First-principles data

crystal	space group	case	functional	remark	quadrupole coupling eQVzz/h of ⁹¹Zr [MHz]
monoclinic ZrO2	P21/c	Ti on Zr's site next to interstitial F, charge -2, spin 1/2, about C1 symmetry, nucleus: Zr with 7 O at 2.03 to 2.33 Å, 3.74 Å from the atom with the most spin	PBEsol on HSE06 geometries	not checked against measurements	-33.8